First-principles data

[PET-OMat-S (machine-learned potential)] CrVF6Cl2 [Fm-3m]: lowest optical phonon at the zone centre (negative if imaginary) = 95.85 cm⁻¹
[GFN1-xTB (tight binding)] GaAl2As3 [P3m1], -2.4% biaxial strain in the (0001) plane: lowest optical phonon at the zone centre (negative if imaginary) = 38.50 cm⁻¹
[DFT-PBEsol] NbSiC2 [P3m1]: lowest optical phonon at the zone centre (negative if imaginary) = 82.41 cm⁻¹
[DFT-PBEsol] VC [P-6m2], -2% biaxial strain in the (0001) plane: lowest optical phonon at the zone centre (negative if imaginary) = 511.0 cm⁻¹
[DFT-PBE] alpha-CuInSe2, -1% uniaxial strain along [001]: lowest optical phonon at the zone centre (negative if imaginary) = 56.30 cm⁻¹
[SevenNet-0 (machine-learned potential)] BaTiO2 [R3m]: lowest optical phonon at the zone centre (negative if imaginary) = 79.82 cm⁻¹
[MACE-MPA-0 (machine-learned potential)] W3NbC4 [P4/mmm]: lowest optical phonon at the zone centre (negative if imaginary) = -92.45 cm⁻¹
[MACE-MPA-0 (machine-learned potential)] Mg2CdZnTe4 [R3m]: lowest optical phonon at the zone centre (negative if imaginary) = 24.54 cm⁻¹
[DFT-PBEsol] MgCd2S3 [Imm2]: lowest optical phonon at the zone centre (negative if imaginary) = 54.55 cm⁻¹, mean electronic relative permittivity = 5.397, long-wavelength refractive index (mean over directions) = 2.323
[MACE-MPA-0 (machine-learned potential)] CdGeCO [P3m1]: lowest optical phonon at the zone centre (negative if imaginary) = 53.25 cm⁻¹
[MACE-MPA-0 (machine-learned potential)] Sr2HfZrO6 [I4/m]: lowest optical phonon at the zone centre (negative if imaginary) = -84.94 cm⁻¹
[rVV10] AuO2 [P4_2/mnm]: lowest optical phonon at the zone centre (negative if imaginary) = -78.86 cm⁻¹
[Stillinger-Weber (force field)] Cd5S3Se2 [R3m], -1% biaxial strain in the (0001) plane: lowest optical phonon at the zone centre (negative if imaginary) = 46.13 cm⁻¹
[DFT (LDA)] IrO2, isolated sheet, +2% biaxial strain in its plane: lowest optical phonon at the zone centre (negative if imaginary) = 403.2 cm⁻¹
[PET-OMAD-S (machine-learned potential)] CdPdAl2 [Fm-3m]: lowest optical phonon at the zone centre (negative if imaginary) = 42.38 cm⁻¹
[DFT-PBE] SnSi7 [P-43m], -0.5% biaxial strain in the (001) plane: lowest optical phonon at the zone centre (negative if imaginary) = 94.82 cm⁻¹
[MACE-MPA-0 (machine-learned potential)] Mg2Zn3O5 [R3m]: lowest optical phonon at the zone centre (negative if imaginary) = 63.74 cm⁻¹
[PET-OMat-S (machine-learned potential)] InN, +1.5% uniaxial strain along [1-100]: lowest optical phonon at the zone centre (negative if imaginary) = 88.01 cm⁻¹
[DFT-PBEsol] GeSiO4 [P21212], +1.2% biaxial strain in the (100) plane: lowest optical phonon at the zone centre (negative if imaginary) = 231.9 cm⁻¹, mean electronic relative permittivity = 4.029, long-wavelength refractive index (mean over directions) = 2.007
[DFT (r2SCAN)] CoBrCl, isolated sheet, +1.5% biaxial strain in its plane: lowest optical phonon at the zone centre (negative if imaginary) = 79.66 cm⁻¹
[PET-MAD-S 1.6 (machine-learned potential)] Li2Ca4AgCd [R-3m]: lowest optical phonon at the zone centre (negative if imaginary) = 61.26 cm⁻¹
[non-SCC DFTB (tight binding)] SiC [P6_3/mmc], -2% uniaxial strain along [11-20]: lowest optical phonon at the zone centre (negative if imaginary) = 436.0 cm⁻¹
[DFT-PBEsol] hexagonal LaCl3: lowest optical phonon at the zone centre (negative if imaginary) = 83.53 cm⁻¹, mean electronic relative permittivity = 3.921, long-wavelength refractive index (mean over directions) = 1.980, birefringence (extraordinary less ordinary index) = 0.091; vs experiment: electronic permittivity = 3.71 (hexagonal, single crystal, along c, IR reststrahlen reflection fit), refractive index = 1.9 (at 335 nm, at emission peak wavelength)
[DFT-PBEsol] In4AsSb3 [Amm2]: lowest optical phonon at the zone centre (negative if imaginary) = 29.50 cm⁻¹